Calculated properties

crystal  symmetry  theory  result
Ge4SnSe3Te2  R3m  r2SCAN  crystallographic density D<sub>x</sub> 5.699 g/cm^3; average nearest-neighbor distance ⟨d<sub>NN</sub>⟩ 2.749 Å; a 4.089 Å; c-axis lattice parameter 54.41 Å; average nearest-neighbor distance at the 6-coordinate Ge site 2.977 Å
SnPb<sub>3</sub>SeTe<sub>3</sub>  #123  HSE06  calculated band gap 0.16 eV